Simulation summary

Rh(CH3C(O)CHC(CH2)O)(acac) dissociation to Rh(acac) + CH3C(O)CHC(CH2)O (all species adsorbed on Rh(111)), acac: acetylacetonate
functional: harmonic transition-state theory on optB88-vdW//rev-vdW-DF2
remark: the same calculation in rev-vdW-DF2 missed its lab check on barriers; DFT didn't follow the whole path
log10 k_fwd (s⁻¹) at 200 °C: 0.6
log10 k_fwd (s⁻¹) at 300 °C: 2.9
log10 k_fwd (s⁻¹) at 400 °C: 4.6
base-10 logarithm of the per-site reverse rate constant in s⁻¹ at 300 °C and unit coverages: 8.3

P21/c ZrO2 co-doped with 12.5% La and 6.25% Ge on the cation sublattice, charge-compensated by vacancies on 3.12% of O sites, stress-free, one quasi-random Zr26La4Ge2O62 cell
functional: r2SCAN+rVV10
remark: not checked against measurements
orientationally averaged ε_∞: 4.77

wurtzite GaN with P on 4.17% of the anion sites, stress-free, Ga48P2N46 cell, single domain
functional: r2SCAN meta-GGA
remark: not checked against measurements
piezoelectric tensor component e33: 0.69 C m⁻²
piezoelectric tensor component e31: -0.36 C m⁻²
piezoelectric tensor component e15: -0.25 C m⁻²
effective piezoelectric stress coefficient e31,f of a clamped film: -0.53 C m⁻²

metathesis reaction IrF6 + SiH(CH3)3 → IrHF5 + SiF(CH3)3 in the gas phase
functional: ωB97X-D3(BJ)
new Ir–H bond length in the first product: 1.59 Å
Mayer bond order (MBO) of the newly formed Ir–H bond in the first product: 0.88
Hirshfeld stockholder charge on the first product's iridium atom: 0.77 e
length of the new silicon–fluorine bond in the second reaction product: 1.62 Å
BO_Mayer(Si–F) of the new bond in product 2: 1.07
Hirshfeld charge at the Si center of the second product: 0.45 e

OH-terminated α-cristobalite SiO2(101), 4.9 single SiOH/nm², reaction Ge-O-H* + Hf(NMe2)4 → Ge-O-Hf(NMe2)3* + HNMe2 (next cycle's ligand exchange; following O-H* + GeCl4 → O-GeCl3* + HCl and then O-GeCl3* + H2O → O-GeCl2(OH)* + HCl and then O-GeCl2(OH)* + H2O → O-GeCl(OH)2* + HCl and then O-GeCl(OH)2* + H2O → O-Ge(OH)3* + HCl; the grafted Ge is bonded to one O of the surface), 1.63 nm² cell
functional: HSE06-D3(BJ)//r2SCAN+rVV10
remark: r2SCAN+rVV10 missed its lab check on barriers; a barrierless path may exist; a lower path may exist
barrier height referenced to the adsorbed state: 0.31 eV
ΔE_TS with reactants at infinite separation as reference: -1.11 eV
ΔE‡_rev (adsorbed products): 0.07 eV

Be [P6_3/mmc, No. 194], cleavage along the (10-10) plane, cut between atomic planes 1.31 Å apart
functional: r2SCAN meta-GGA
unrelaxed E_sep (opening δ = 1.05 Å): 2.868 J/m^2
unrelaxed E_sep (opening δ = 1.4 Å): 3.422 J/m^2
unrelaxed E_sep (opening δ = 1.9 Å): 3.752 J/m^2
unrelaxed E_sep (opening δ = 2.6 Å): 3.945 J/m^2
unrelaxed E_sep (opening δ = 3.6 Å): 4.058 J/m^2
ideal work of separation (rigid, fully separated): 4.098 J/m^2

fcc Ir [Fm-3m, No. 225], vacancy next to substitutional copper, in the lowest form on its migration path
functional: r2SCAN meta-GGA
remark: a rival form or path lies close; the same calculation in PBEsol missed its lab check
lowest principal elastic dipole moment (positive sign: defect expands the lattice): -17.1 eV
intermediate principal elastic dipole component (sign convention: positive = expansive): -15.9 eV
maximum eigenvalue of the elastic dipole tensor P_ij (positive = expansive): -15.5 eV

low-density a-InGaZnO4 model with ρ = 4.75 g·cm⁻³, Zn atom (neighbours O at 1.92, 1.97 and 2.01 Å; nearest metal In at 2.77 Å; 5.1 Å from the defect) at an O vacancy (charge +1; the missing O was bonded to 2 In, 1 Ga and 1 Zn; nearest metals Ga at 1.9 Å, Zn at 2.4 Å, In at 2.7 Å, In at 2.8 Å and Zn at 3.4 Å)
functional: LAK on r2SCAN geometries
remark: a learned potential made the glass; this form is never the stable one in HSE06
s-like net spin within the atom's PAW radius: 0.057 electrons
atomic p spin population (PAW sphere): 0.059 electrons
d component of the site-projected spin magnetisation (PAW sphere): 0.006 electrons

C DB backed by three Si atoms near the interface of SiO2 with the polar faces of 4H-SiC, interface model 4, 1.0 Å into the 4H-SiC from interface 2, the C face, (000-1), of 4H-SiC against SiO2
functional: HISS
remark: one site in one model; the same calculation in HSE06 failed its lab check
(0/-1) charge transition level above the VBM of 4H-SiC: 2.10 eV

N in place of one Cu atom 4.1 Å below the Cu(111) surface, N relaxes off the site
functional: rev-vdW-DF2
height h of N above the top atoms of the bare surface: -5.09 Å
displacement Δr of N from its nominal lattice site: 1.67 Å
shortest N–Cu distance: 1.90 Å
partial charge on N from Bader analysis: -1.03 e
max. host atom displacement: 0.13 Å

Si(100)-(2×1) passivated with one H per dimer atom, in which 3.4 H/nm² have been swapped for I, reaction H(surface) + 1/2 I2(g) → I(surface) + 1/2 H2(g), 1.18 nm² cell
functional: HSE06//r2SCAN+rVV10
remark: r2SCAN+rVV10 missed its lab check on metals
mean energy of reaction for building up this coverage from zero: -0.79 eV

Mo(110) with 0.9×10¹⁴ cm⁻² F adsorbed on the terrace, etch step *MoOF + *F → MoOF2(g) (the Mo is an adatom, and takes F from the terrace), 1.12 nm² cell
functional: RPBE//r2SCAN+rVV10
remark: not checked against measurements
reaction energy with the products still adsorbed: 0.31 eV

LiF(100), reaction Li* + F* + CH4(g) → Li(CH3)* + HF(g) at a top Li atom (originally bonded to 5 F), 1.18 nm² cell
functional: rev-vdW-DF2//r2SCAN+rVV10
remark: not checked against measurements
reaction energy of ligand uptake: 3.58 eV

beta-Si3N4 [P6_3/m, No. 176], nitrogen-site oxygen next to silicon-site carbon, in its lowest form at each charge
functional: DD-r2SCAN
remark: the supercell may bias an open shell's anisotropy; not checked against measurements
lowest principal elastic dipole moment at charge 0 (positive sign: defect expands the lattice): -19.1 eV
median of the three elastic dipole tensor eigenvalues for the defect with charge 0 (positive when the crystal tends to expand): -12.7 eV
elastic dipole tensor, max. principal value (q = 0, > 0 for expansion): 3.1 eV

two-quintuple-layer α-In2Se3 slab with stacking sequence AcBbA-BcCaB and both tetrahedral sides adjoining the van der Waals gap, at +4% biaxial strain, sites lettered from the bottom, anions in capitals
functional: rev-vdW-DF2 with spin-orbit coupling
remark: not checked against measurements
electrostatic potential offset Δφ of the upper layer relative to the lower (averaged over atomic positions): 18.1 mV

single Sn-for-Si substitution 0.6 Å beneath the terminating Ni layer of δ-Ni2Si(100), axes b < a < c, Sn relaxes off the site
functional: RPBE on rescaled rev-vdW-DF2 geometries
remark: the same calculation in rev-vdW-DF2 missed its lab check on pure metals
energy change on moving the impurity to this site from an equivalent site 3.5 Å below the surface: -1.29 eV

bare amorphous HfO2, ligand transfer O* + NbF5 → O-NbF4* + F*, which hands F to a top Hf atom (originally bonded to 5 O), 1.19 nm² cell
functional: RPBE//r2SCAN+rVV10
remark: not checked against measurements; a higher saddle may lie on the way; one patch of a glass that a learned potential made
saddle-point energy relative to the separated reactants: -1.06 eV
E_a,rev: 0.39 eV

TiN (titanium nitride) [Fm-3m, No. 225], vacancy-mediated cobalt diffusion, on N's site, paired with a vacancy of N, rich limits set by the pure elements or spontaneous vacancies, ignoring other compounds
functional: PBEsol on r2SCAN geometries
remark: the same calculation in r2SCAN missed its lab check; diffusion in real samples may be far faster
diffusion activation energy at the equilibrium vacancy concentration under Ti-rich conditions: 2.51 eV
diffusion activation energy at the equilibrium vacancy concentration under N-rich conditions: 5.05 eV

amorphous In-Ga-Zn oxide (In:Ga:Zn = 2:2:1), O atom (bonded to 2 In and 1 Zn; 1.74 Å from the defect) at interstitial H (charge +1; as a hydroxyl; nearest metals Ga at 2.3 Å, Zn at 2.5 Å, Zn at 2.9 Å, In at 3.0 Å and In at 3.1 Å)
functional: r2SCAN meta-GGA
remark: such values missed their lab check; a learned potential made the glass
¹⁷O quadrupolar coupling constant C_Q: 2.93 MHz
electric field gradient asymmetry parameter: 0.18

product complex of the gas-phase ligand exchange HfCl4 + Al(N(CH3)2)3 → Hf(N(CH3)2)Cl3 + Al(N(CH3)2)2Cl, singlet
functional: ωB97X-D3(BJ)
distance between the Hf and Cl atoms whose bond is broken in the reaction: 4.00 Å
Mayer bond order (MBO) of the Hf–Cl bond cleaved during the reaction: 0.00
distance between the Al and N atoms whose bond is broken in the reaction: 1.93 Å
Mayer bond order (MBO) of the Al–N bond cleaved during the reaction: 0.62
hafnium–nitrogen distance for the bond that the reaction forms: 2.24 Å
bond order (Mayer) of the Hf–N bond formed on going from reactants to products: 0.65

Ta-Cr compound TaCr2 [P6_3/mmc, No. 194], r2SCAN structure
functional: LAK
ρ₀λ product along a (constant mean free path approximation): 15.4 ×10⁻¹⁶ Ω m²
c-axis ρ₀λ figure of merit in the constant-mean-free-path approximation: 10.4 ×10⁻¹⁶ Ω m²
constant-mean-free-path ρλ (harmonic mean over the three principal axes): 13.3 ×10⁻¹⁶ Ω m²

TaOBr⁺ + O + 2e⁻ channel in electron ionization of gaseous TaO2Br
functional: PBE0-D3(BJ)//ωB97X-D3(BJ)
remark: not checked against measurements
0 K thermochemical threshold energy: 14.63 eV

La on W's site in free-standing monolayer 2H-WSe2
functional: rev-vdW-DF2
remark: such values missed their lab check
(−/2−) double acceptor level above the valence band: 1.48 eV
(−/2−) double acceptor level below the conduction band: 0.12 eV
(-1/-2) charge transition level relative to the vacuum level: -3.84 eV

HfSi2 [Cmcm], Hf vacancy
functional: PBEsol + transition-state theory with r2SCAN vibrations
remark: the same calculation in r2SCAN missed its lab check on diffusion in compounds; a lower path may exist
log10 D_d ∥ a (defect diffusivity in cm²/s, T = 300 °C): -48.5